Simulation summary

formula & space group & functional & average distance between Mg and its 3 nearest neighbours [Å] \\
\hline
Mg3CdAsSe2I & P1 & HSE06 & 2.569 \\